DFT results

[r2SCAN] amorphous indium-gallium oxide (1:5 In:Ga), Ga atom (bonded to 5 O; 3.53 Å from the defect) at interstitial H (charge -1; as H on metal; nearest metals Ga at 1.5 Å, Ga at 2.2 Å, Ga at 2.6 Å, Ga at 3.2 Å and Ga at 3.3 Å) (remark: such values missed their lab check; a learned potential made the glass; usually not the lowest form at this charge): quadrupole coupling C_Q of ⁷¹Ga = -11.9 MHz, field-gradient asymmetry η = 0.83